At the GGA-PBEsol level, a (110) film of AuCu (about 10 Å thick, with Ti for the outermost Au) (remark: doubtful) shows a vertical height h between the lowest and highest atoms of 8.049 angstrom.
At the r²SCAN level, neutral antisite P on the Ti sublattice in a sheet of TiPBr (36-atom cell) shows a vertical height h between the lowest and highest atoms of 3.036 angstrom, an average outward movement of the atoms coordinating the defect site of 0.027 angstrom and a maximum displacement of a host atom from its unrelaxed position of 0.130 angstrom.
According to GGA-PBEsol, Bi substituting for Se (site 1 of 2) in a sheet of Ga3Te2Se (16.7% Bi) has a vertical height h between the lowest and highest atoms of 5.511 angstrom, a doped-site bond distance d$_{avg}$, averaged over the 3 nearest neighbours of 2.722 angstrom and an areal strain based on area per atom of 0.073 %.
According to GGA-PBEsol, In on the Mo site (next to 4 S and 2 Se) in a sheet of Mo$_2$SeS$_3$ (25% In) has a vertical height h between the lowest and highest atoms of 3.511 angstrom, a doped-site bond distance d$_{avg}$, averaged over the 6 nearest neighbours of 2.604 angstrom and an areal strain based on area per atom of 9.084 %.
According to GGA-PBEsol, I on the Se site (site 1 of 3) in a sheet of As$_2$Se$_3$ (8.33% I) has a vertical height h between the lowest and highest atoms of 5.625 angstrom, a mean shortest interatomic distance from the doping site of 2.805 angstrom and an areal strain based on area per atom of 5.939 %.
At the r²SCAN level, neutral antisite Sb on the Ge sublattice in a sheet of GeSb$_2$Se$_2$Te$_2$ (28-atom cell) shows a vertical height h between the lowest and highest atoms of 10.88 angstrom, an average outward movement of the atoms coordinating the defect site of 0.123 angstrom and a maximum displacement of a host atom from its unrelaxed position of 0.125 angstrom.
According to GGA-PBEsol, a neutral Se vacancy defect (site 2 of 2) in a sheet of Ga$_6$Se$_3$Te$_2$S (36-atom cell) has a vertical height h between the lowest and highest atoms of 5.005 angstrom, an average outward movement of the atoms coordinating the defect site of -0.262 angstrom and a maximum displacement of a host atom from its unrelaxed position of 0.314 angstrom.
According to r²SCAN, Bi on the W site (site 1 of 2) in a sheet of W$_2$MoS$_6$ (25% Bi) has a vertical height h between the lowest and highest atoms of 3.150 angstrom, a doped-site bond distance d$_{avg}$, averaged over the 6 nearest neighbours of 2.687 angstrom and an areal strain based on area per atom of 9.665 %.
According to GGA-PBE, Hf substituting for Ti in a sheet of TiSe2 (14.3% Hf) has a vertical height h between the lowest and highest atoms of 3.153 angstrom, a doped-site bond distance d$_{avg}$, averaged over the 6 nearest neighbours of 2.657 angstrom and an areal strain based on area per atom of 2.153 %.
According to PBE+D3(BJ), a sheet of Na2H6SnO6 (space group R-3) (2 layers) has a vertical height h between the lowest and highest atoms of 8.364 angstrom and a mean layer spacing of 4.560 angstrom.
According to GGA-PBEsol, P substituting for Se in a sheet of ZrSe2 (12.5% P) has a vertical height h between the lowest and highest atoms of 3.249 angstrom, a doped-site bond distance d$_{avg}$, averaged over the 3 nearest neighbours of 2.548 angstrom and an areal strain based on area per atom of -2.784 %.
At the GGA-PBE level, a neutral Te vacancy defect (3-fold site) in a sheet of Bi$_2$Te$_3$ (35-atom cell) shows a vertical height h between the lowest and highest atoms of 7.538 angstrom, an average outward movement of the atoms coordinating the defect site of -0.084 angstrom and a maximum displacement of a host atom from its unrelaxed position of 0.142 angstrom.
At the GGA-PBEsol level, a neutral S vacancy defect (site 2 of 2) in a sheet of Hf$_3$S$_4$Se$_2$ (27-atom cell) shows a vertical height h between the lowest and highest atoms of 3.421 angstrom, an average outward movement of the atoms coordinating the defect site of 0.317 angstrom and a maximum displacement of a host atom from its unrelaxed position of 0.329 angstrom.
At the GGA-PBEsol level, neutral antisite S on the W sublattice in a sheet of WS$_2$ (36-atom cell) shows a vertical height h between the lowest and highest atoms of 3.162 angstrom, an average outward movement of the atoms coordinating the defect site of 0.046 angstrom and a maximum displacement of a host atom from its unrelaxed position of 0.094 angstrom.
At the GGA-PBEsol level, a neutral Se vacancy defect in a sheet of GeAsSe (24-atom cell) shows a vertical height h between the lowest and highest atoms of 3.386 angstrom, an average outward movement of the atoms coordinating the defect site of -0.237 angstrom and a maximum displacement of a host atom from its unrelaxed position of 0.399 angstrom.
According to GGA-PBEsol, I substituting for Te in a sheet of BiSbSe2Te (25% I) has a vertical height h between the lowest and highest atoms of 7.222 angstrom, a doped-site bond distance d$_{avg}$, averaged over the 6 nearest neighbours of 3.272 angstrom and an areal strain based on area per atom of 2.615 %.
According to GGA-PBE, a (110) surface slab of GaCo (about 12 Å thick, with Hf for the outermost Ga) (remark: doubtful) has a vertical height h between the lowest and highest atoms of 10.83 angstrom.
According to GGA-PBE, Sb on the Te site (site 2 of 2) in a sheet of Ge$_4$Te$_3$Se (16.7% Sb) (remark: doubtful: the k-mesh, or the interpolation on it, may be too coarse) has a vertical height h between the lowest and highest atoms of 3.284 angstrom, a doped-site bond distance d$_{avg}$, averaged over the 5 nearest neighbours of 2.928 angstrom and an areal strain based on area per atom of -2.705 %.
At the GGA-PBE level, As on the Se site in a sheet of SnSSe (14.3% As) shows a vertical height h between the lowest and highest atoms of 3.198 angstrom, a doped-site bond distance d$_{avg}$, averaged over the 3 nearest neighbours of 2.723 angstrom and an areal strain based on area per atom of -1.261 %.
At the GGA-PBE level, a (110) surface slab of LiAl (about 11 Å thick, with Zn for the outermost Li) (remark: doubtful) shows a vertical height h between the lowest and highest atoms of 9.651 angstrom.
At the PBE+D3(BJ) level, a sheet of CuHFCl (space group R3m) (3 layers) shows a vertical height h between the lowest and highest atoms of 14.60 angstrom and a mean layer spacing of 5.684 angstrom.
At the GGA-PBE level, In on the Pt site in a sheet of PtTe$_2$ (14.3% In) shows a vertical height h between the lowest and highest atoms of 3.096 angstrom, a doped-site bond distance d$_{avg}$, averaged over the 6 nearest neighbours of 2.971 angstrom and an areal strain based on area per atom of -0.922 %.
According to r²SCAN, As on the S site (site 1 of 5) in a sheet of Hf$_2$Zr$_3$S$_{10}$ (5% As) has a vertical height h between the lowest and highest atoms of 3.146 angstrom, a doped-site bond distance d$_{avg}$, averaged over the 3 nearest neighbours of 2.710 angstrom and an areal strain based on area per atom of -0.414 %.
According to GGA-PBE, a neutral S vacancy defect (site 5 of 6) in a sheet of PdTaNbS$_6$ (27-atom cell) has a vertical height h between the lowest and highest atoms of 3.673 angstrom, an average outward movement of the atoms coordinating the defect site of 0.147 angstrom and a maximum displacement of a host atom from its unrelaxed position of 0.251 angstrom.